Computed values

Within harmonic transition-state theory on RPBE//rev-vdW-DF2, the reaction CH3C* → CH2C* + H* on Ni/Si-terminated NiSi(111) is found to have a 200 °C forward rate constant, log10(k/s⁻¹) of 2.7, a 300 °C forward rate constant, log10(k/s⁻¹) of 4.4, a 400 °C forward rate constant, log10(k/s⁻¹) of 5.7 and a 300 °C reverse rate constant per site at unit coverages, log10(k/s⁻¹) of 3.2.
Within harmonic transition-state theory on optB88-vdW//rev-vdW-DF2, the reaction Mo((CH3)3CN)2(N(CH3)2)2* → Mo((CH3)3CN)2(CH3NCH2)(N(CH3)2)* + H* on Mo(111) (remark: the same calculation in rev-vdW-DF2 missed its lab check on barriers) is found to have a 200 °C forward rate constant, log10(k/s⁻¹) of 11.9, a 300 °C forward rate constant, log10(k/s⁻¹) of 12.0, a 400 °C forward rate constant, log10(k/s⁻¹) of 12.1, a 300 °C reverse rate constant per site at unit coverages, log10(k/s⁻¹) of 3.6 and a log10 of the reactive sticking coefficient at 300 °C of 0.0.
Within harmonic transition-state theory on optB88-vdW//rev-vdW-DF2, the loss of one H atom from adsorbed CH$_3$C to the Cu(111) surface, leaving CH$_2$C* and H* (remark: the same calculation in rev-vdW-DF2 missed its lab check on barriers) is found to have a 200 °C forward rate constant, log10(k/s⁻¹) of 0.7, a 300 °C forward rate constant, log10(k/s⁻¹) of 2.8, a 400 °C forward rate constant, log10(k/s⁻¹) of 4.2 and a 300 °C reverse rate constant per site at unit coverages, log10(k/s⁻¹) of 4.6.
Within harmonic transition-state theory on RPBE//rev-vdW-DF2, the loss of one H atom from adsorbed NH$_2$NH to the Ir(111) surface, leaving NH$_2$N* and H* is found to have a 200 °C forward rate constant, log10(k/s⁻¹) of 2.0, a 300 °C forward rate constant, log10(k/s⁻¹) of 4.0, a 400 °C forward rate constant, log10(k/s⁻¹) of 5.5 and a 300 °C reverse rate constant per site at unit coverages, log10(k/s⁻¹) of 2.2.
Within harmonic transition-state theory on rev-vdW-DF2, *SiCl$_3$N(CH$_3$)$_2$ → *SiCl$_2$N(CH$_3$)$_2$ + *Cl on t-WSi$_2$(112) (tetragonal phase, Si-terminated) (remark: this method missed its lab check on barriers) is found to have a 200 °C forward rate constant, log10(k/s⁻¹) of 5.7, a 300 °C forward rate constant, log10(k/s⁻¹) of 6.9, a 400 °C forward rate constant, log10(k/s⁻¹) of 7.7, a 300 °C reverse rate constant per site at unit coverages, log10(k/s⁻¹) of -6.0 and a log10 of the reactive sticking coefficient at 300 °C of -3.7.
the reaction CH3C(O)CHC(C)O* → CH3C(O)CHCC* + O* on Si-terminated CoSi2(111) was studied in harmonic transition-state theory on optB88-vdW//rev-vdW-DF2 (remark: the same calculation in rev-vdW-DF2 missed its lab check on barriers; the surface itself rearranges), where its 200 °C forward rate constant, log10(k/s⁻¹) equals 4.6, its 300 °C forward rate constant, log10(k/s⁻¹) equals 6.1, its 400 °C forward rate constant, log10(k/s⁻¹) equals 7.1 and its 300 °C reverse rate constant per site at unit coverages, log10(k/s⁻¹) equals 7.8.
Within harmonic transition-state theory on rev-vdW-DF2, the reaction cyclo[CH(Si)CHCHCHCH]* → (Cp)* + Si* on Si-terminated TaSi2(10-12) (remark: this method missed its lab check on barriers) is found to have a 200 °C forward rate constant, log10(k/s⁻¹) of 3.2, a 300 °C forward rate constant, log10(k/s⁻¹) of 5.1, a 400 °C forward rate constant, log10(k/s⁻¹) of 6.5 and a 300 °C reverse rate constant per site at unit coverages, log10(k/s⁻¹) of 7.1.
Within harmonic transition-state theory on RPBE//rev-vdW-DF2, the loss of one H atom from adsorbed RuH(PF$_2$)$_2$(PF$_3$) to the Ru(0001) surface, leaving Ru(PF$_2$)$_2$(PF$_3$)* and H* is found to have a 200 °C forward rate constant, log10(k/s⁻¹) of 11.1, a 300 °C forward rate constant, log10(k/s⁻¹) of 11.4 and a 400 °C forward rate constant, log10(k/s⁻¹) of 11.7.
the loss of one H atom from adsorbed CHNH to the W(110) surface, leaving CNH* and H* was studied in harmonic transition-state theory on RPBE//rev-vdW-DF2, where its 200 °C forward rate constant, log10(k/s⁻¹) equals 1.7, its 300 °C forward rate constant, log10(k/s⁻¹) equals 3.7, its 400 °C forward rate constant, log10(k/s⁻¹) equals 5.1 and its 300 °C reverse rate constant per site at unit coverages, log10(k/s⁻¹) equals 2.9.
the reaction Rh(C2H4)2(Cp)* + O* → Rh(cyclo[CCHCHCHCH])(C2H4)2* + OH* on Rh(211) was studied in harmonic transition-state theory on r2SCAN+rVV10//rev-vdW-DF2 (remark: the same calculation in rev-vdW-DF2 missed its lab check on barriers; the slab's lower magnetic state isn't used), where its log10 k$_{fwd}$ (s⁻¹ per site, unit coverages) at 200 °C equals 0.8, its log10 k$_{fwd}$ (s⁻¹ per site, unit coverages) at 300 °C equals 2.9, its log10 k$_{fwd}$ (s⁻¹ per site, unit coverages) at 400 °C equals 4.4 and its 300 °C reverse rate constant per site at unit coverages, log10(k/s⁻¹) equals -12.7.
Rh(CH$_2$CHCH)(a) → Rh(a) + CH$_2$CHCH(a) on the RhAl(110) surface terminated by both Al and Rh was studied in harmonic transition-state theory on r2SCAN+rVV10//rev-vdW-DF2 (remark: the same calculation in rev-vdW-DF2 missed its lab check on barriers), where its 200 °C forward rate constant, log10(k/s⁻¹) equals 3.3, its 300 °C forward rate constant, log10(k/s⁻¹) equals 5.1, its 400 °C forward rate constant, log10(k/s⁻¹) equals 6.3 and its 300 °C reverse rate constant per site at unit coverages, log10(k/s⁻¹) equals 10.6.
the elementary step SiH$_2$SiH$_2$* → 2SiH$_2$* on CoSi(100) (Co/Si-terminated) was studied in harmonic transition-state theory on r2SCAN+rVV10//rev-vdW-DF2 (remark: the same calculation in rev-vdW-DF2 missed its lab check on barriers; the saddle has no imaginary mode on a rigid slab; the slab's lower magnetic state isn't used), where its 200 °C forward rate constant, log10(k/s⁻¹) equals 5.1, its 300 °C forward rate constant, log10(k/s⁻¹) equals 6.5, its 400 °C forward rate constant, log10(k/s⁻¹) equals 7.5 and its 300 °C reverse rate constant per site at unit coverages, log10(k/s⁻¹) equals 7.4.